Calculated properties

Al6P5As (space group P-4m2, no. 115), +1.6% strain applied along the [001] axis / GFN1-xTB (tight binding) / ΔE vs. the undeformed cell: 1.116 meV per atom / uniaxial tensile stress (negative in compression): 1.059 GPa
LiTiRhSn intermetallic (space group F-43m, no. 216) / PET-OMAD-S (machine-learned potential) / G_VRH: 54.69 GPa / VRH-averaged elastic modulus E: 144.1 GPa / single-crystal elastic constant C11: 175.6 GPa / single-crystal elastic constant C12: 108.8 GPa / single-crystal elastic constant C44: 76.12 GPa / Hill-averaged Poisson ratio: 0.317
Al2In3As4Sb (space group R3m, no. 160) / HSE06 / atomic volume: 27 Å³ per atom
Ni3In (space group Pm-3m), +2% uniaxial strain along [110] / r²SCAN+rVV10 / atomic volume: 13 Å³ per atom